Computed values

crystal; symmetry; case; theory; remark; result
MnCo3Ga2; Cmmm; -; SevenNet-0 (machine-learned potential); -; V/N 11.8 Å^3/atom
Nb₂TiVO₈; Imm2, No. 44; substitutional F on the O site (site 1 of 4), sublattice concentration 1/24; DFT (r2SCAN); -; "a 6.738 Å; b lattice parameter 6.654 Å; lattice constant c 6.030 Å; doped-site bond distance d_avg, averaged over the 3 nearest neighbours 2.176 Å; relative change in volume per atom 1.053 %"
TaW₄Mo (11-20); P-3m1, No. 164; film thickness 11.2 Å; hybrid DFT (HSE06); -; work function 4.81 eV
ordered Ta₀.₅Nb₀.₅P; C2, No. 5; neutral P vacancy (site 3 of 4), 36-atom host supercell, chemical potentials taken from the elemental phases; r2SCAN+D3(BJ)-ATM; doubtful; ΔE_f 4.47 eV
Ni₃AuIn₂; P-6m2, No. 187; neutral Au on the In site (9-fold site), 36-atom host supercell, chemical potentials taken from the elemental phases; hybrid DFT (HSE06); doubtful: it includes the strain energy of another functional's geometry; ΔE_f 1.52 eV
ordered Sn₀.₅Ge₀.₄₃₇₅Si₀.₀₆₂₅; P1, No. 1; substitutional P on the Ge site (site 6 of 7), sublattice concentration 1/14; hybrid DFT (HSE06); -; ΔE_sub 0.55 eV
Al₃B₃P₄As₂; P3m1, No. 156; neutral As vacancy (4-fold site), 48-atom simulation cell; DFT-LDA; doubtful: the moment doesn't fit the electron count, so bands are partly filled on this k-mesh; "net spin magnetic moment per cell 0.560 Bohr magnetons; maximum atom-resolved spin moment 0.386 Bohr magnetons"
TaZn₃; P4/mmm, No. 123; substitutional Ga on the Zn site (next to 4 Ta and 8 Zn), sublattice concentration 1/24; HISS; -; mean density of states in a window of roughly ±0.4 eV centred on E_F 0.203 states/eV per atom
FeCo₂Ni₂; I4mm, No. 107; substitutional Au on the Ni site (next to 4 Fe and 8 Ni), 25% Au substitution; DFT (r2SCAN); -; "a 2.541 Å; lattice constant c 17.93 Å; doped-site bond distance d_avg, averaged over the 12 nearest neighbours 2.609 Å; relative change in volume per atom 6.648 %"
Ir4Ni; I4/m; (100) surface, 8.9 Å film; vdW-DF-cx; -; work function 5.17 eV
Sc3As2S; P-3m1; -; hybrid DFT (HSE06); -; mean density of states in a window of roughly ±0.2 eV centred on E_F 0.245 states/eV per atom
ordered In₀.₈Ga₀.₂Te₀.₈Se₀.₂; Imm2, No. 44; neutral In on the Te site (site 2 of 4), 30-atom host supercell, chemical potentials taken from the elemental phases; DFT (PBEsol); -; ΔE_f 0.48 eV
Fr₂ZnTe₂; C2/c, No. 15; substitutional Bi on the Te site, sublattice concentration 1/12; DFT (PBEsol); -; ΔE_sub 2.12 eV
Ru₂Rh₃Co₅; P3m1, No. 156; substitutional Fe on the Co site (site 5 of 5), 5% Fe substitution; DFT (r2SCAN); -; "mean density of states in a window of roughly ±0.4 eV centred on E_F 0.966 states/eV per atom; spin polarization around the Fermi energy -23.90 %; net spin magnetic moment per cell 44.79 Bohr magnetons; maximum atom-resolved spin moment 3.148 Bohr magnetons"
MgHfNiZn (110); F-43m, No. 216; film thickness 11.1 Å; hybrid DFT (HSE06); -; work function 3.99 eV
FeCo₃Pd₂ (10-10); P-3m1, No. 164; film thickness 6.8 Å; DFT (r2SCAN); -; work function 4.65 eV
SiBiTe₃; -; isolated sheet; HSE06+SOC; -; conduction band minimum below the vacuum level 4.33 eV
Al₂GeSe; I-42d, No. 122; -; r2SCAN+rVV10; -; effective mass of electrons 0.33 m0
ordered In₀.₂₅Ga₀.₅Al₀.₂₅Se; P3m1, No. 156; neutral Ga on the In site (next to 1 Ga and 3 Se), 48-atom host supercell, chemical potentials taken from the elemental phases; PBEsol+D3; doubtful: it includes the strain energy of another functional's geometry; ΔE_f -0.27 eV
alpha-NiMoO₄; -; substitutional Fe on the Ni site (site 2 of 2), sublattice concentration 1/4; OFR2; doubtful: it includes the strain energy of another functional's geometry; ΔE_sub -0.37 eV
LiTbSe₂; R-3m, No. 166; -; PBEsol+SOC; -; "maximum atom-resolved spin moment 5.695 Bohr magnetons; highest atom-resolved orbital moment m_L in absolute value 1.328 Bohr magnetons"
Ra₂LaOsO₆; Fm-3m, No. 225; neutral Ra vacancy, 30-atom host supercell, chemical potentials taken from the elemental phases; hybrid DFT (HSE06); "not the ground state; doubtful: it includes the strain energy of another functional's geometry"; ΔE_f 6.40 eV
NaCdSb; P4/nmm, No. 129; neutral Cd vacancy, 24-atom simulation cell; DFT (r2SCAN); -; "mean outward displacement of first-shell atoms from the defect site -0.081 Å; greatest distance moved by any host atom 0.170 Å"
Ba₂SrIn₂As₄; P-1, No. 2; -; hybrid DFT (HSE06); -; "calculated largest spacing between adjacent energy levels near the Fermi level 0.746 eV; calculated occupied-unoccupied gap 0.746 eV"